Within HSE06, interstitial O atom in the vicinity of the a-HfO2/a-In3GaZn2O8 interface (0.4 Å into the amorphous In3GaZn2O8 from interface 1, bonded to 1 Hf + 1 O + 2 Zn at charge 0, bonded to 2 In + 2 Zn at charge -2) (remark: one site in one model; a metastable level; not converged with the cell's size; this method missed its lab check) is found to have a transition level above valence band of amorphous In3GaZn2O8 (-1/-2) of 1.01 eV, a transition level below conduction band of amorphous In3GaZn2O8 (-1/-2) of 1.26 eV, a transition level above valence band of amorphous HfO2 (-1/-2) of 1.41 eV and a transition level below conduction band of amorphous HfO2 (-1/-2) of 4.15 eV.

Within TASK, W_In-H complex near the a-Al2O3/a-In3GaZn2O8 interface (within non-crystalline In3GaZn2O8, 0.3 Å from interface no. 1) (remark: one site in one model; the glass itself may hold the carrier; the same calculation in HSE06 missed its lab check) is found to have a transition level above valence band of amorphous In3GaZn2O8 (+4/+2) of 1.38 eV.